Simulation summary

At the r²SCAN+rVV10 with HSE06 band edges level, a nitrogen dopant on a sulfur site in barium hexathiohypodiphosphate [P2₁/c, monoclinic] (4e site at (0.14, 0.21, 0.96), most favorable growth conditions for the defect) shows a formation energy in the +2 charge state with the Fermi level at the valence band maximum of 2.00 eV, a formation energy in the +1 charge state with the Fermi level at the valence band maximum of 1.57 eV, a formation energy in the 0 charge state with the Fermi level at the valence band maximum of 2.41 eV and a formation energy in the -1 charge state with the Fermi level at the valence band maximum of 3.73 eV.

At the r²SCAN with HSE06 band edges level, a bismuth vacancy in Ba₂Bi₂O₇ [Imma, orthorhombic] (4d position, fractional coordinates 0.25, 0.25, 0.75, host decomposition products as atomic reservoirs) (remark: further charges may be stable) shows a formation energy in the +3 charge state with the Fermi level at the valence band maximum of -0.12 eV, a formation energy in the +2 charge state with the Fermi level at the valence band maximum of 1.21 eV and a formation energy in the +1 charge state with the Fermi level at the valence band maximum of 2.63 eV.